Compound, Space group, Method, Result
Ti5Sn, #65, r2SCAN meta-GGA, mean Bader charge (Ti) 0.41 e; mean Bader charge (Sn) -1.74 e
EuBiVO5, #2, r2SCAN meta-GGA, mean Bader charge (Eu) 1.80 e; mean Bader charge (Bi) 1.93 e; mean Bader charge (V) 2.19 e; mean Bader charge (O) -1.19 e
Ag3SF, #14, r2SCAN meta-GGA, mean Bader charge (Ag) 0.48 e; mean Bader charge (S) -0.66 e; mean Bader charge (F) -0.77 e
Zr2PdIn, #123, r2SCAN meta-GGA, mean Bader charge (Zr) 1.14 e; mean Bader charge (Pd) -1.39 e; mean Bader charge (In) -0.89 e
Ca6CuAg3, P21/m, r2SCAN meta-GGA, mean Bader charge (Ca) 1.24 e; mean Bader charge (Cu) -1.79 e; mean Bader charge (Ag) -1.89 e
C16H8F8I4S2, P-1, r²SCAN+rVV10, mean Bader charge (C) 0.24 e; mean Bader charge (H) 0.07 e; mean Bader charge (S) 0.00 e; mean Bader charge (I) 0.26 e; mean Bader charge (F) -0.68 e
CsEu(SeO4)2, #148, r2SCAN meta-GGA, mean Bader charge (Cs) 0.92 e; mean Bader charge (Eu) 2.24 e; mean Bader charge (Se) 2.99 e; mean Bader charge (O) -1.14 e
zinc orthosilicate-IV, -, r2SCAN meta-GGA, mean Bader charge (Zn) 1.37 e; mean Bader charge (Si) 3.31 e; mean Bader charge (O) -1.51 e
LiTl2SnBr6, #14, r²SCAN+rVV10, mean Bader charge (Li) 0.91 e; mean Bader charge (Tl) 0.72 e; mean Bader charge (Sn) 1.45 e; mean Bader charge (Br) -0.63 e
Pd2Pt5Cu2, C2/m, r2SCAN meta-GGA, mean Bader charge (Pd) 0.04 e; mean Bader charge (Pt) -0.18 e; mean Bader charge (Cu) 0.40 e
Na4Cu3FeO8, #166, r²SCAN+U, mean Bader charge (Na) 0.86 e; mean Bader charge (Cu) 1.37 e; mean Bader charge (Fe) 1.88 e; mean Bader charge (O) -1.18 e
ordered Ga0.8125Al0.1875, #1, r2SCAN meta-GGA, mean Bader charge (Ga) -0.19 e; mean Bader charge (Al) 0.80 e
SrPbTi2O6, #38, r2SCAN meta-GGA, mean Bader charge (Sr) 1.64 e; mean Bader charge (Pb) 1.42 e; mean Bader charge (Ti) 2.31 e; mean Bader charge (O) -1.28 e
ZrNb3C4, #65, r2SCAN meta-GGA, mean Bader charge (Zr) 1.97 e; mean Bader charge (Nb) 1.85 e; mean Bader charge (C) -1.88 e
TiNbCo2, #123, r2SCAN meta-GGA, mean Bader charge (Ti) 1.32 e; mean Bader charge (Nb) 0.79 e; mean Bader charge (Co) -1.05 e
Nb2AuIn, #139, r2SCAN meta-GGA, mean Bader charge (Nb) 0.69 e; mean Bader charge (Au) -1.38 e; mean Bader charge (In) 0.01 e